1. amorphous indium zinc oxide with an atomic In:Zn ratio of 5:1, O atom (bonded to 3 In; 3.81 Å from the defect) at two interstitial H from a split H2 (charge 0; as one H on metal and a hydroxyl; the metals nearest to either H are In at 1.8 Å, Zn at 2.3 Å, Zn at 2.4 Å, In at 2.8 Å and In at 2.8 Å): HSE06 on r2SCAN geometries (remark: such values missed their lab check; a learned potential made the glass) ¹⁷O quadrupolar coupling constant C_Q 5.77 MHz
2. Ge(111), with one H on each top Ge atom, etch step (*Ge)SiH2(OH) + HCl(g) → *GeH + SiH2Cl(OH)(g) (HCl breaking the last Si-Ge back bond), 1.25 nm² cell: HSE06-D3(BJ)//r2SCAN+rVV10 with a CCSD(T) cluster correction (remark: not checked against measurements) adsorption energy of the pre-reaction complex (negative if exothermic) -0.28 eV, ΔE (separated reactants → separated products) -0.57 eV, reaction energy before product desorption (relative to isolated reactants) -0.83 eV, energy required to desorb the volatile reaction product 0.26 eV
3. amorphous In-Ga-Zn oxide (In:Ga:Zn = 5:1:6), O atom (bonded to 1 In, 1 Ga and 2 Zn; 1.89 Å from the defect) at an O vacancy (charge 0; the missing O was bonded to 2 In and 2 Zn; nearest metals In at 1.8 Å, In at 1.9 Å, Zn at 2.0 Å, Zn at 2.6 Å and Ga at 3.7 Å): DFT-r2SCAN (remark: such values missed their lab check; a learned potential made the glass) ¹⁷O quadrupolar coupling constant C_Q 1.67 MHz, asymmetry parameter of the nuclear quadrupole interaction 0.21
4. interstitial O near the interface of HfO2 on GaN(0001), 1.0 Å into the amorphous HfO2 from interface 1, the Ga face, (0001), of GaN against HfO2, bonded to 2 Ga + 1 N at charge +2, bonded to 1 Ga + 2 Hf at charge -2: HISS (remark: one site in one model; shallow levels aren't counted; includes a wider rearrangement of the stack; the defect moves or rebonds away from this site; its depth differs with its charge) most stable defect charge state with the Fermi energy at the valence-band maximum of GaN 2 e, stable charge state at the CBM of GaN -2 e
5. SiHCl₃* → SiCl₃* + H* on I-precovered, Si-terminated tetragonal MoSi₂(112) (5.6 I/nm²), 1.24 nm² cell: harmonic transition-state theory on optB88-vdW//rev-vdW-DF2 (remark: the same calculation in rev-vdW-DF2 missed its lab check on clean surfaces' barriers; the barrier may be too high, as the path starts above the reactants' lowest state; the surface itself rearranges; the layer rearranges into a higher form than its reference, and a lower one may exist; the search may have missed a lower arrangement of the layer; may be too fast, as any rise to the separated fragments isn't counted) log10 of the reactive sticking coefficient at 300 °C, neglecting site blocking by the layer -19.2
6. HNMe2 adsorbed on bare zinc-blende ZnS(110), coverage 0.82 per nm², intact: r2SCAN+rVV10 total Bader charge summed over the adsorbate atoms, net of nuclear charge 0.11 e, change in vacuum level on adsorption -0.77 eV
7. amorphous Ga-Zn oxide (Ga:Zn = 1:1), O atom (bonded to 2 Ga and 1 Zn; 2.89 Å from the defect) at an O vacancy (charge 0; the missing O was bonded to 1 Ga and 2 Zn; nearest metals Zn at 1.4 Å, Ga at 1.7 Å, Zn at 1.9 Å, Ga at 3.1 Å and Ga at 3.4 Å): DFT-r2SCAN (remark: such values missed their lab check; a learned potential made the glass) ¹⁷O quadrupolar coupling constant C_Q 4.60 MHz, asymmetry parameter of the nuclear quadrupole interaction 0.30
8. Si4O5N2 on Si(001), Si atom (bonded to 3 O at 1.63 to 1.64 Å and 1 N at 1.72 Å; bonded to the added O; 2.7 Å into the amorphous Si4O5N2 from the interface) at an N dangling bond (backed by two Si) with O in place of the N (charge 0; 3.6 Å into the amorphous Si4O5N2 from the interface) in a stack: r2SCAN ΔSCF on HSE06 geometries (remark: atoms' shifts narrowly missed their lab check; one small model of the interface; the frozen core made Si's shifts 12% too large in test molecules) Si 2p binding energy shift with respect to the same atom without the defect 0.40 eV